At the LDA level, Ge2TiSiO8 [No. 47] (remark: doubtful: it includes the strain energy of another functional's geometry) shows a formation energy of -2.6 eV per atom. At the r2SCAN level, Ag2Mo5 [No. 12] shows a formation energy of 0.5 eV per atom. At the MACE-MPA-0 (machine-learned potential) level, Li2HPS4 [No. 1] shows a formation energy of -0.7 eV per atom. According to rVV10, Y4La [No. 87] (remark: doubtful: it includes the strain energy of another functional's geometry) has a formation energy of 0.0 eV per atom.